Crystal; Symmetry; Case; Functional; Remark; Result
β-Si3N4(0001) with 6.0 NH2 and 6.0 NH per nm²; -; band of the antisymmetric N-H stretch of NH2 bonded to Si (one mode per cell) at the reacting site after the step Ru(chd)(CO)3 → Ru(chd)(CO)2* + CO (chd = 1,3-cyclohexadiene), 1.5 nm² cell; r²SCAN+rVV10; the product may have lower forms; "average length of the stretching bonds 1.013 Å; Cartesian interatomic force constant along the bond 41.2 eV/Å²"
α-cristobalite SiO2(101) with 4.9 single silanols per nm²; -; band of the O-H stretch of weakly hydrogen-bonded OH bonded to Si and Zn (one mode per cell) at the reacting site after the step Zn-O-H* + Hf(NMe2)4 → Zn-O-Hf(NMe2)3* + HNMe2 (earlier: ZnMe2 binds at O-H and loses Me as CH4, then H2O replaces the grafted group's Me with OH, releasing CH4), 1.6 nm² cell; rev-vdW-DF2; "not checked against measurements; the product may have lower forms"; IIR per cell (E ⊥ surface) 4.7 km/mol
Ge,Ce:Hf0.5Zr0.5O2, orthorhombic Pbcn, 3.12% Ge + 3.12% Ce on cation sites; -; fully relaxed, single Hf15Zr15GeCeO64 SQS; r²SCAN; not checked against measurements; "shortest lattice parameter of the pseudocubic cell 4.952 Å; median of the three pseudocubic lattice parameters 5.219 Å; length of the longest pseudocubic cell edge 5.711 Å"
the aqueous cleavage of the Si-O bond of Si(NH2)3-OSiH3 (a cluster model of silicon oxynitride) by H3PO4 with H3O⁺; -; 3 further explicit waters, etchant at 1 mol/L, its parts already together, associative path; ωB97M-V/SMD//B3LYP-D4; this method missed its lab check; "reactant-complex free energy at 25 °C, referenced to the free reactants -24.3 kJ mol⁻¹; Gibbs free energy of the first transition state (Si-O bond formation) relative to the separated reactants at 25 °C -4.6 kJ mol⁻¹; Gibbs free energy of the first intermediate (adduct) relative to the separated reactants at 25 °C -99.3 kJ mol⁻¹; G_rel of the 2nd TS (2 H transfers, T = 25 °C, zero at isolated reactants) -71.7 kJ mol⁻¹; Gibbs free energy of the second intermediate (adduct) relative to the separated reactants at 25 °C -83.0 kJ mol⁻¹; third transition-state free energy at 25 °C for silicon–oxygen bond formation with hydrogen transfer, referenced to infinitely separated reactants -71.7 kJ mol⁻¹"
elementary step IrF6* → IrF5* + F* on F-covered Ir(211) with 11.0 preadsorbed F atoms per nm²; -; in-plane cell area 1.09 nm²; harmonic transition-state theory on optB88-vdW//rev-vdW-DF2; "the same calculation in rev-vdW-DF2 missed its lab check on clean surfaces' barriers; the layer rearranges into a higher form than its reference, and a lower one may exist; the barrier may be too high, as the path starts above the reactants' lowest state; a lower path, on which other bonds change too, may exist; may be too fast, as any rise to the separated fragments isn't counted"; "log₁₀ of the forward rate constant kf (s⁻¹) at 200 °C 2.5; log₁₀ of the forward rate constant kf (s⁻¹) at 300 °C 4.3; log₁₀ of the forward rate constant kf (s⁻¹) at 400 °C 5.6"
wurtzite AlN; P63mc; Ge on Al's site next to Sc on Al's site, in its lowest form at each charge; DD-r²SCAN; not checked against measurements; "lowest principal value of the defect elastic dipole, q = +1, Fermi energy at the valence-band maximum (expansion positive) 7.7 eV; middle principal elastic dipole moment at charge +1, Fermi level at VBM (sign convention: positive expands the crystal) 9.1 eV; highest principal component of the elastic dipole tensor, P_max (charge state +1, Fermi level at the valence band maximum, positive for expansion of the host) 13.4 eV"
F-43m GaSb containing 5.5×10²⁰ cm⁻³ of Mg_Ga defects (3.12% of Ga sites); -; neutral dopant repeated periodically, cell clamped at the dopant-free r2SCAN+rVV10 lattice, SO coupling ignored; r²SCAN; not checked against measurements; EV − EF (undoped host with the same number of holes in jellium) 0.253 eV
polar orthorhombic HfO2 (space group Pca2_1) with 3.12% of the cations replaced by Sr and 3.12% by W; -; zero stress, single Hf30SrWO64 SQS, homogeneous polarization switching via the tetragonal phase; GGA-PBEsol; "the same calculation in r2SCAN+rVV10 missed its lab check; probably an upper bound; the tetragonal structure is distorted; real films switch at far lower fields"; "Ec,int from the path's maximum slope, forward direction 13.2 MV/cm; intrinsic coercive field from the maximum slope of the switching path, backward 15.1 MV/cm"